{"formula": "anti-Ruddlesden-Popper Ca₄Sb₂O", "xc": "BEEF-vdW", "ρ [g/cm^3]": 3.79}
{"formula": "CaTiSi₂O₆", "sg": "#15", "xc": "r²SCAN", "ρ [g/cm^3]": 3.50, "E_compound − E_competing phases [meV atom⁻¹]": 102, "E_coh per atom [eV/atom]": 6.34}
{"formula": "Ag₂SiP₂", "sg": "#122", "xc": "r2SCAN+rVV10", "ρ [g/cm^3]": 5.60, "E_compound − E_competing phases [meV atom⁻¹]": -5, "E_coh per atom [eV/atom]": 3.76}
{"formula": "K₂Ni(CO₃)₂", "sg": "#12", "xc": "r²SCAN", "ρ [g/cm^3]": 3.29, "E_coh per atom [eV/atom]": 5.17}